Simulation summary

[DFT-PBEsol] orthorhombic ordered Cd0.5Hg0.5S (Pna21, orthorhombic), (100) surface, 10.8 Å film: computed E_g^dir = 0.925 eV
[DFT-PBEsol] monoclinic CuIrSrO5 (C2/c, monoclinic), (010) surface, 9.4 Å film (remark: doubtful): surface energy σ = 1.11 J/m2
[DFT-PBEsol] monoclinic ordered CdS0.4Se0.4Te0.2 (Cm, monoclinic), (010) surface, 8.6 Å film: IP = 5.72 eV
[DFT-HSE06] triclinic ordered AgTe0.5S0.5 (P1, triclinic), substitutional zinc on the silver site (site 3 of 4), 1 in 16 (remark: doubtful: it includes the strain energy of another functional's geometry): substitutional energy = -0.08 eV
[DFT-r2SCAN] tetragonal CuIr (P4/nmm, tetragonal), (110) surface, 7.7 Å film: D(E) averaged from about 0.2 eV below to about 0.2 eV above E_F = 1.045 states/eV per atom
[DFT-HSE06] tetragonal PbBeMgGeP4 (I-4, tetragonal): cell volume per atom = 21.3 A^3/atom
[DFT-PBEsol] TbNbO4 (C2/c), (010) surface, 11.0 Å film (remark: doubtful: the run may have ended in a false, metastable or unconverged electronic or spin state): workfunction = 5.03 eV
[DFT-HSE06] tetragonal PtTl2Cl5Br (I4mm, tetragonal), (100) surface, 6.9 Å film: surface energy σ = 0.06 J/m2